DFT results

* Sr5NbV3O15 (strontium niobium vanadium oxide) in P3m1: DFT-PBEsol formation enthalpy -2.90 eV per atom
* B4PAsSb2 in R3m, neutral missing antimony atom (site 2 of 2), simulation box of 32 atoms: DFT-PBEsol (remark: doubtful: the moment doesn't fit the electron count, so bands are partly filled on this k-mesh) total spin magnetic moment of the cell 0.625 μ_B, largest local spin magnetic moment μ_spin 0.178 μ_B